DFT results

- CaY2Zr3N6 (C2/m): r2SCAN bare conduction-electron plasma energy Ep 5.08 eV, lowest unscreened intraband plasma energy over electric-field directions 4.92 eV, ħω of the lowest plasmon 1.96 eV, photon-energy span of the clear window above the plasmon 0.74 eV, LSPR quality factor −ε′/ε″ (λ = 633 nm) 0.06, solar-weighted absorptance of an optically thick sample 45 %
- Zr7Ir2Te2 (Imm2): r2SCAN bare conduction-electron plasma energy Ep 2.95 eV, lowest unscreened intraband plasma energy over electric-field directions 1.77 eV, ħω of the lowest plasmon 17.14 eV, solar-weighted absorptance of an optically thick sample 46 %, luminous transmittance T_lum for a 10 nm thin film 25 %, bandwidth of hyperbolic dispersion 0.00 eV
- Y2Ni4GeSi3 (P-4m2): r2SCAN bare conduction-electron plasma energy Ep 4.95 eV, lowest unscreened intraband plasma energy over electric-field directions 3.99 eV, ħω of the lowest plasmon 17.16 eV, LSPR quality factor −ε′/ε″ (λ = 633 nm) 0.20, solar-weighted absorptance of an optically thick sample 42 %, luminous transmittance T_lum for a 10 nm thin film 39 %
- Ta4NbB6 (Cmmm): r2SCAN bare conduction-electron plasma energy Ep 5.19 eV, lowest unscreened intraband plasma energy over electric-field directions 4.91 eV, ħω of the lowest plasmon 23.60 eV, LSPR quality factor −ε′/ε″ (λ = 633 nm) 0.07, solar-weighted absorptance of an optically thick sample 40 %, luminous transmittance T_lum for a 10 nm thin film 24 %
- ScAl8 (I4/mmm): r2SCAN bare conduction-electron plasma energy Ep 6.39 eV, lowest unscreened intraband plasma energy over electric-field directions 5.92 eV, ħω of the lowest plasmon 15.67 eV, LSPR quality factor −ε′/ε″ (λ = 633 nm) 0.90, solar-weighted absorptance of an optically thick sample 19 %, luminous transmittance T_lum for a 10 nm thin film 10 %
- W2RhB2 (P4/mbm): r2SCAN bare conduction-electron plasma energy Ep 3.60 eV, lowest unscreened intraband plasma energy over electric-field directions 3.31 eV, solar-weighted absorptance of an optically thick sample 44 %, luminous transmittance T_lum for a 10 nm thin film 17 %, bandwidth of hyperbolic dispersion 0.00 eV, mean imaginary part of the interband dielectric function from 800 to 2500 nm 42
- RhCu5 (C2/m): r2SCAN bare conduction-electron plasma energy Ep 4.83 eV, lowest unscreened intraband plasma energy over electric-field directions 4.48 eV, LSPR quality factor −ε′/ε″ (λ = 633 nm) 0.47, solar-weighted absorptance of an optically thick sample 34 %, luminous transmittance T_lum for a 10 nm thin film 22 %, bandwidth of hyperbolic dispersion 0.00 eV
- Ba2Pt6SiP (R-3m): r2SCAN bare conduction-electron plasma energy Ep 3.53 eV, lowest unscreened intraband plasma energy over electric-field directions 2.16 eV, ħω of the lowest plasmon 11.96 eV, solar-weighted absorptance of an optically thick sample 48 %, luminous transmittance T_lum for a 10 nm thin film 28 %, bandwidth of hyperbolic dispersion 0.00 eV